| compound | functional | remark | W_sep [J/m²] |
|---|---|---|---|
| cubic BAs (110) covered by orthorhombic Pd3Te2 (010) | r2SCAN+rVV10 | this method failed a lab check: work of separation | 1.40 |